Simulation summary

- B-type gadolinium(III) oxide: DFT (r2SCAN) maximum magnetic moment on an individual atom 6.85 Bohr magnetons, saturation magnetization 0.00 T, energetic preference for ferromagnetism over the lowest-lying alternative ordering -5 meV per magnetic atom
- Ba5V5O14 [Cm]: r²SCAN+rVV10 maximum magnetic moment on an individual atom 1.63 Bohr magnetons, saturation magnetization 0.03 T, energetic preference for ferromagnetism over the lowest-lying alternative ordering -5 meV per magnetic atom
- eta-W3Fe3C: DFT (r2SCAN) maximum magnetic moment on an individual atom 2.71 Bohr magnetons, saturation magnetization 1.02 T, magnitude of the spin polarisation of the Fermi-level density of states 6 %, energetic preference for ferromagnetism over the lowest-lying alternative ordering 84 meV per magnetic atom
- Co4Ir5 [Immm]: DFT (r2SCAN) maximum magnetic moment on an individual atom 1.91 Bohr magnetons, saturation magnetization 0.00 T, magnitude of the spin polarisation of the Fermi-level density of states 0.00 %, energetic preference for ferromagnetism over the lowest-lying alternative ordering -27 meV per magnetic atom
- BaSr7Mn4Ge8O4S24 [Cm]: DFT (r2SCAN) maximum magnetic moment on an individual atom 4.19 Bohr magnetons, saturation magnetization 0.00 T, energetic preference for ferromagnetism over the lowest-lying alternative ordering -12 meV per magnetic atom
- Ga7Ru(BF4)8 [P1]: DFT (r2SCAN) (remark: the magnetic order is undecided) maximum magnetic moment on an individual atom 2.47 Bohr magnetons, saturation magnetization 0.05 T, energetic preference for ferromagnetism over the lowest-lying alternative ordering 0.0 meV per magnetic atom
- Ca16Cr15WO48 [P-1]: r²SCAN+U maximum magnetic moment on an individual atom 2.13 Bohr magnetons, saturation magnetization 0.16 T, energetic preference for ferromagnetism over the lowest-lying alternative ordering -12 meV per magnetic atom
- Bi8IrSi7O28 [P1]: DFT (r2SCAN) maximum magnetic moment on an individual atom 1.12 Bohr magnetons, saturation magnetization 0.00 T, energetic preference for ferromagnetism over the lowest-lying alternative ordering -1 meV per magnetic atom
- 1T-chromium disulfide: r²SCAN+rVV10 maximum magnetic moment on an individual atom 2.43 Bohr magnetons, saturation magnetization 0.48 T, magnitude of the spin polarisation of the Fermi-level density of states 70 %, energetic preference for ferromagnetism over the lowest-lying alternative ordering 45 meV per magnetic atom
- Ba8Ag7PbTe8F8 [I-4m2]: r²SCAN+rVV10 (remark: the magnetic order is undecided) maximum magnetic moment on an individual atom 0.14 Bohr magnetons, saturation magnetization 0.01 T, magnitude of the spin polarisation of the Fermi-level density of states 100 %
- Cu8Al15VO32 [C2/m]: r²SCAN+U (remark: the magnetic order is undecided) maximum magnetic moment on an individual atom 1.33 Bohr magnetons, saturation magnetization 0.04 T, energetic preference for ferromagnetism over the lowest-lying alternative ordering -21 meV per magnetic atom
- Sc16MgCo24Ir7 [C2/m]: DFT (r2SCAN) (remark: the magnetic order is undecided) maximum magnetic moment on an individual atom 1.64 Bohr magnetons, saturation magnetization 0.00 T, magnitude of the spin polarisation of the Fermi-level density of states 0.00 %, energetic preference for ferromagnetism over the lowest-lying alternative ordering -3 meV per magnetic atom
- La2InN [P63/mmc]: DFT (r2SCAN) (remark: the magnetic order is undecided) maximum magnetic moment on an individual atom 0.15 Bohr magnetons, saturation magnetization 0.10 T, magnitude of the spin polarisation of the Fermi-level density of states 29 %
- U3Ni3Sb4 [I-43d]: DFT (r2SCAN) (remark: the magnetic order is undecided) maximum magnetic moment on an individual atom 2.07 Bohr magnetons, saturation magnetization 0.00 T
- Ag2P3O9 [P63/mcm]: DFT (r2SCAN) (remark: the magnetic order is undecided) maximum magnetic moment on an individual atom 0.29 Bohr magnetons, saturation magnetization 0.06 T, magnitude of the spin polarisation of the Fermi-level density of states 96 %, energetic preference for ferromagnetism over the lowest-lying alternative ordering 0.0 meV per magnetic atom
- CoZr2O5 [Cmcm]: r²SCAN+U maximum magnetic moment on an individual atom 2.57 Bohr magnetons, saturation magnetization 0.00 T, energetic preference for ferromagnetism over the lowest-lying alternative ordering -9 meV per magnetic atom
- MgMnTi2O6 [R3]: r²SCAN+U+rVV10 maximum magnetic moment on an individual atom 4.13 Bohr magnetons, saturation magnetization 0.00 T, energetic preference for ferromagnetism over the lowest-lying alternative ordering -3 meV per magnetic atom
- BaV3O8 [P21/m]: r²SCAN+U+rVV10 maximum magnetic moment on an individual atom 0.68 Bohr magnetons, saturation magnetization 0.00 T, energetic preference for ferromagnetism over the lowest-lying alternative ordering -2 meV per magnetic atom
- ZrTi2Te [I-4]: DFT (r2SCAN) (remark: the magnetic order is undecided) maximum magnetic moment on an individual atom 0.05 Bohr magnetons, saturation magnetization 0.02 T, magnitude of the spin polarisation of the Fermi-level density of states 3 %, energetic preference for ferromagnetism over the lowest-lying alternative ordering 0.0 meV per magnetic atom
- diiron silicide (Fe2Si) [P-3m1]: DFT (r2SCAN) maximum magnetic moment on an individual atom 2.82 Bohr magnetons, saturation magnetization 0.00 T, magnitude of the spin polarisation of the Fermi-level density of states 0.00 %, energetic preference for ferromagnetism over the lowest-lying alternative ordering -26 meV per magnetic atom
- La5Sn3C [P63/mcm]: DFT (r2SCAN) maximum magnetic moment on an individual atom 0.08 Bohr magnetons, saturation magnetization 0.04 T, magnitude of the spin polarisation of the Fermi-level density of states 50 %
- Be26NiSe27 [F-43m]: DFT (r2SCAN) (remark: the magnetic order is undecided) maximum magnetic moment on an individual atom 1.30 Bohr magnetons, saturation magnetization 0.02 T
- Ca16YZr15O48 [P-1]: r²SCAN0 maximum magnetic moment on an individual atom 0.40 Bohr magnetons, saturation magnetization 0.01 T
- PuTe3 [Cmcm]: r²SCAN+rVV10 (remark: the magnetic order is undecided) maximum magnetic moment on an individual atom 4.93 Bohr magnetons, saturation magnetization 0.46 T, magnitude of the spin polarisation of the Fermi-level density of states 54 %, energetic preference for ferromagnetism over the lowest-lying alternative ordering 1 meV per magnetic atom
- V6CoPd [P4/mmm]: DFT (r2SCAN) maximum magnetic moment on an individual atom 1.28 Bohr magnetons, saturation magnetization 0.12 T, magnitude of the spin polarisation of the Fermi-level density of states 74 %, energetic preference for ferromagnetism over the lowest-lying alternative ordering -13 meV per magnetic atom
- Cr8Rh [I4/mmm]: DFT (r2SCAN) maximum magnetic moment on an individual atom 2.61 Bohr magnetons, saturation magnetization 0.00 T, magnitude of the spin polarisation of the Fermi-level density of states 0.00 %, energetic preference for ferromagnetism over the lowest-lying alternative ordering -301 meV per magnetic atom
- MnPt7N16 [R-3]: DFT (r2SCAN) maximum magnetic moment on an individual atom 2.90 Bohr magnetons, saturation magnetization 0.00 T, energetic preference for ferromagnetism over the lowest-lying alternative ordering -10 meV per magnetic atom
- VSCl [Pmmn]: r²SCAN+D4 (remark: the magnetic order is undecided) maximum magnetic moment on an individual atom 1.68 Bohr magnetons, saturation magnetization 0.00 T, energetic preference for ferromagnetism over the lowest-lying alternative ordering -1 meV per magnetic atom
- Y2MoO5 [Pnma]: hybrid DFT (HSE06) maximum magnetic moment on an individual atom 1.13 Bohr magnetons, saturation magnetization 0.00 T, energetic preference for ferromagnetism over the lowest-lying alternative ordering -9 meV per magnetic atom
- β-chromic phosphate [Cmcm]: r²SCAN+U+rVV10 maximum magnetic moment on an individual atom 2.40 Bohr magnetons, saturation magnetization 0.00 T, energetic preference for ferromagnetism over the lowest-lying alternative ordering -9 meV per magnetic atom; vs experimental value: ordered moment = 2.5 μB (β, CrVO4 type, for Cr, neutron diffraction)
- Sc5SiTe4 [I4/m]: r²SCAN+rVV10 (remark: the magnetic order is undecided) maximum magnetic moment on an individual atom 0.10 Bohr magnetons, saturation magnetization 0.03 T, magnitude of the spin polarisation of the Fermi-level density of states 6 %, energetic preference for ferromagnetism over the lowest-lying alternative ordering 3 meV per magnetic atom
- Mn6Fe2Co [P21/m]: DFT (r2SCAN) maximum magnetic moment on an individual atom 3.57 Bohr magnetons, saturation magnetization 0.00 T, magnitude of the spin polarisation of the Fermi-level density of states 0.00 %